First-principles data

α-ZrSi; HSE06; calculated Eg: 0.00 eV; vs experimental value: band gap 0 eV (B27, metallic, no gap)